Simulation summary

compound; symmetry; system; method; remark; result
Co_Mo in free-standing monolayer 2H-MoSe₂; -; -; DFT-HSE06; such sites, shapes and spins missed their lab check; "Bader charge of Co for the defect in charge state 0 0.67 e; net spin magnetic moment (q = -1) 4 μB; separation between the Co atom and its closest neighbour, Se, for q = -1 2.40 Å; Bader charge of Co for the defect in charge state -1 0.69 e; net spin magnetic moment (q = -2) 5 μB; separation between the Co atom and its closest neighbour, Se, for q = -2 2.53 Å"
α-AlF3; R-3c; Co on Al's site; DFT-r2SCAN; this charge state isn't settled; "QTAIM charge of the Co atom with the defect in the +2 charge state 2.09 e; QTAIM charge of the Co atom with the defect in the +1 charge state 2.04 e"